- Mg3B5C (space group P-6m2): DFT (r2SCAN) frequency of the highest optical mode at q = 0 neglecting LO–TO splitting 817 cm^-1
- Fe4O5 (space group Cmcm): r2SCANh theoretical band-gap energy 0.00 eV
- ScBiS3 (space group P2_1/m): r2SCAN+rVV10 total magnetic moment per atom 0.00 μB/atom
- Al2GeTe (space group I-42d), temperature: 300: DFT (r2SCAN) κL along c at room temperature (r2SCAN-BTE) 21.44 W m-1 K-1, lattice thermal conductivity enhancement on isotopic purification at room temperature (r2SCAN) 5.5 %